First-principles data

## aqueous-phase [Co(C$_{3}$H$_{2}$O$_{4}$)(OH)(H$_{2}$O)$_{3}$]−, octahedral, quartet, ligand bound by 2 carboxyl O; ligand, in any protonation state: malonate
ωB97M-V/SMD//B3LYP-D4 with no outer waters results
Wiberg bond order from Co to the ligand's carboxyl O: 0.20
Wiberg bond order from Co to hydroxide: 0.29
lowest Wiberg bond order from Co to water: 0.07
highest Wiberg bond order from Co to water: 0.14